Computed values

tetragonal RhNiAs (space group #129) by LAK -> density of states within about 0.2 eV of the Fermi level 0.160 states/eV per atom
tetragonal Sr$_{5}$In$_{4}$Al (space group #123) by PBEsol -> density of states within about 0.2 eV of the Fermi level 0.554 states/eV per atom, shear modulus (Hill average) 20.01 GPa, Young's modulus (Hill average) 49.89 GPa, elastic constant C11 45.29 GPa, elastic constant C12 27.82 GPa, elastic constant C13 26.06 GPa
Ni3PdGe4 (space group Pm), +4.5% shear strain between [001] and [010] by PW91 -> density of states within about 0.2 eV of the Fermi level 0.325 states/eV per atom
Si4Ge3C (space group P-43m), +1% biaxial strain in the (111) plane by PBEsol (remark: doubtful) -> density of states within about 0.2 eV of the Fermi level 0.064 states/eV per atom
cubic LaLi$_{2}$In (space group #225), at 2 GPa by PBE -> density of states within about 0.2 eV of the Fermi level 0.278 states/eV per atom, mean Fermi velocity 3.753 10⁵ m/s
tetragonal ZrTiN$_{2}$ (space group #123), +3% [001] uniaxial strain by vdW-DF-cx -> density of states within about 0.2 eV of the Fermi level 0.430 states/eV per atom, mean Fermi velocity 7.123 10⁵ m/s, energy relative to the unstrained cell 14.89 meV/atom, uniaxial stress, positive in tension 14.03 GPa
rhombohedral Nb$_{3}$N$_{2}$ (space group #166) by PBEsol -> density of states within about 0.2 eV of the Fermi level 0.447 states/eV per atom
tetragonal NiAg$_{2}$Cu$_{4}$ (space group #107), at 12 GPa by PBEsol -> density of states within about 0.2 eV of the Fermi level 0.334 states/eV per atom